First-principles data

compound, space group, system, theory, average displacement of first-nearest-neighbor atoms away from the defect site [angstrom], maximum displacement of a host atom from its unrelaxed position [angstrom]
RhZrAs, No. 157, "neutral Rh vacancy, 27-atom cell", r2SCAN, -0.057, 0.105
NbPt, P4/mmm, "neutral Pt vacancy, 32-atom cell", r2SCAN, -0.031, 0.055
Ir5Sc4Y, No. 123, "neutral Sc on the Y site, 40-atom cell", r2SCAN, -0.044, 0.071
SnPb3S4, No. 31, "neutral Sn on the Pb site (site 1 of 2), 32-atom cell", HSE06, -0.017, 0.123